Computed values

YScS (P4/nmm) / SCAN (remark: doubtful: it includes the strain energy of another functional's geometry) / energy of formation: -1.29 eV per atom
Ni12InSi3 (P4/mmm) / optB86b-vdW (remark: doubtful: it includes the strain energy of another functional's geometry) / energy of formation: -0.35 eV per atom
CdSn2As2 (R-3m) / GGA-PBEsol / energy of formation: -0.07 eV per atom
MgZn5S6 (C222) / HSE (remark: doubtful: it includes the strain energy of another functional's geometry) / energy of formation: -1.03 eV per atom
HgCd4Se5 (I-4) / WC (remark: doubtful: it includes the strain energy of another functional's geometry) / energy of formation: -0.49 eV per atom
NpCuSe2 (P21/c) / DFT-LDA / energy of formation: -0.60 eV per atom
LaAu2BiS4 (P2/m) / GGA-PBEsol / energy of formation: -0.63 eV per atom
Hf2ZrGeO8 (P-42m) / LAK / energy of formation: -3.40 eV per atom
PtPd2In (P4/mmm) / RPA@r²SCAN / energy of formation: -0.48 eV per atom
Y3P2Bi (P-3m1) / GGA-PBEsol / energy of formation: -1.42 eV per atom
GeTe2 (P41212) / HSE / energy of formation: 0.01 eV per atom
Sr3Sc2O5Te (P4/mmm) / SCAN (remark: doubtful: it includes the strain energy of another functional's geometry) / energy of formation: -3.27 eV per atom
GeSc2Te4 (R3m) / rev-vdW-DF2 / energy of formation: -0.87 eV per atom
Y2TiNiSi2 (P-4m2) / PET-OMat-S (machine-learned potential) / energy of formation: -0.71 eV per atom
Hf2Mn3Fe (R-3m) / r²SCAN / energy of formation: -0.11 eV per atom
HfWVTe6 (P3m1) / r²SCAN+rVV10 / energy of formation: -0.39 eV per atom